Simulation summary

crystal	space group	method	Poisson's ratio νH in the Hill approximation	vL (polycrystal) [km/s]	S-wave velocity of the polycrystalline material [km/s]	Debye temperature from elastic constants [K]
Ta3Cu	Pm-3n	DFT (r2SCAN)	0.331	4.431	2.225	291.2
LiHfCu4	F-43m, cubic	hybrid DFT (HSE06)	0.299	4.510	2.416	333.1
V2MoRu	Fm-3m, cubic	DFT (PBEsol)	0.294	6.880	3.718	518.7
MgY3O	Pm-3m, cubic	MACE-MPA-0 (machine-learned potential)	0.259	5.356	3.056	356.8